Simulation summary

1. LiScCo4Se8 in F-43m: PBEsol arithmetic mean of the Voigt and Reuss shear moduli 25.75 GPa, modulus of elasticity (Hill average) 69.94 GPa, elastic constant C11 106.0 GPa, elastic constant C12 70.38 GPa, elastic constant C44 32.93 GPa
2. CsCl-type CsAu: WC calculated minimum direct band gap 1.764 eV
3. ZrPtS₄ in #10, +1% uniaxial deformation along [001]: PBE+D3(BJ) total energy per atom referenced to zero strain 0.511 meV per atom, σ (uniaxial, tension positive) 0.822 GPa
4. layered LiCoO2 in R-3m, +3% uniaxial strain along [0001]: PBEsol mean strain normal to the load axis -0.432 %
5. ZrSSe in #156: PBE+D3(BJ) formation energy per atom -1.5 eV per atom
6. ordered Mg₀.₅Zn₀.₅O in #115, +1.8% shear deformation between [110] and [001]: PBEsol lowest Γ-point phonon frequency excluding acoustic modes (imaginary reported as negative) 111.0 1/cm
7. Cs₂SnGeBr₃Cl₃ in #47: MACE-MPA-0 (machine-learned potential) average volume per atom 36 Å3/atom
8. ordered In₀.₆Ga₀.₄N in #160: PBE elastic constant C44 53.66 GPa